- ScIn3C3 (space group P63/mmc): GGA-PBEsol harmonic mean of the directional hole effective masses 0.178 m0, VRH shear modulus G 73.79 GPa, Hill Young's modulus EH 185.0 GPa, C11 257.7 GPa, C12 112.7 GPa
- CaSiP2O8 (space group C2/c, #15), under uniaxial strain of -1.2% in the [001] direction: PET-OMat-S (machine-learned potential) strain energy per atom 0.684 meV atom⁻¹, uniaxial stress (+ tensile, − compressive) -1.628 GPa